Simulation summary

We ran r2SCAN meta-GGA on BaMo2H8 in Cm and found that its calculated E_gap is 0.0 eV.
We ran HSE06 hybrid DFT on TlMnCl3 in Pnma and found that its calculated E_gap is 5.2 eV.
We ran HSE06 hybrid DFT on MgSc2Zr3N6 in C2/m and found that its calculated E_gap is 0.0 eV.
We ran HSE06 hybrid DFT on Mg6Sn2Ge in Immm and found that its calculated E_gap is 0.4 eV.
We ran HSE06 hybrid DFT on PbEu2I6 in R-3m and found that its calculated E_gap is 2.2 eV.
When Na6Be8O11 in P-1 is calculated with GW (G0W0 from r2SCAN), the calculated E_gap is 7.0 eV.
We ran HSE06 hybrid DFT on C16H20ClNO2 in P-1 and found that its calculated E_gap is 4.6 eV.
We ran r2SCAN meta-GGA on Ag5Au2 in C2/c and found that its calculated E_gap is 0.0 eV.
When CsTlI2 in P4/mmm is calculated with HSE06 hybrid DFT, the calculated E_gap is 3.4 eV.
We ran HSE06 hybrid DFT on BaSr2SnS4 in Imma and found that its calculated E_gap is 2.7 eV.
We ran HSE06 hybrid DFT on C12H17N3O3 in P-1 and found that its calculated E_gap is 2.8 eV.
When Rb2CeUS4 in P2/m is calculated with r2SCAN+rVV10, the calculated E_gap is 0.1 eV.
When BaPt2P3 in P2_1/c is calculated with HSE06 hybrid DFT, the calculated E_gap is 0.5 eV.
We ran r2SCAN meta-GGA on V2Ag3Sb4 in P6_3/mmc and found that its calculated E_gap is 0.0 eV.
When NiCoMnSe3 in P21/m is calculated with HSE06 hybrid DFT, the calculated E_gap is 0.0 eV.
We ran r2SCAN meta-GGA on Ba2TcF8 in C2/m and found that its calculated E_gap is 2.7 eV.
When TlAg2CrCl8 in P2/m is calculated with HSE06 hybrid DFT, the calculated E_gap is 1.4 eV.
When Heusler Cu2ZrAl in Fm-3m is calculated with r2SCAN meta-GGA, the calculated E_gap is 0.0 eV.
We ran HSE06 hybrid DFT on Ge5Se6 in C2/m and found that its calculated E_gap is 0.0 eV.
We ran HSE06 hybrid DFT on KPt2Se3 in R-3m and found that its calculated E_gap is 1.6 eV.
When TlAcOBr2 in P4/nmm is calculated with r2SCAN+rVV10, the calculated E_gap is 2.3 eV.
When CsK2Ca2Cl7 in I4/mmm is calculated with HSE06 hybrid DFT, the calculated E_gap is 6.4 eV.
When RbK2MoO4 in Fmm2 is calculated with HSE06 hybrid DFT, the calculated E_gap is 2.1 eV.
When RbBaPO4 in Pnma is calculated with HSE06 hybrid DFT, the calculated E_gap is 7.0 eV.
We ran HSE06 hybrid DFT on K4ZnU3N8 in R-3m and found that its calculated E_gap is 2.4 eV.
When Ta6NiAu in Pm-3 is calculated with r2SCAN meta-GGA, the calculated E_gap is 0.0 eV.
We ran HSE06 hybrid DFT on Sr2Mg2GeSi in P-6m2 and found that its calculated E_gap is 0.3 eV.
We ran HSE06 hybrid DFT on C5H6OS in P2_12_12_1 and found that its calculated E_gap is 4.5 eV.
We ran HSE06 hybrid DFT on C16H22N4NiO10S2 in P-1 and found that its calculated E_gap is 3.7 eV.
We ran HSE06 hybrid DFT on V2OF7 in Pc and found that its calculated E_gap is 3.1 eV.
We ran HSE06 hybrid DFT on C5H4O3 in P2_12_12_1 and found that its calculated E_gap is 5.0 eV.
When RuIrO4 in Cmmm is calculated with HSE06 hybrid DFT, the calculated E_gap is 0.0 eV.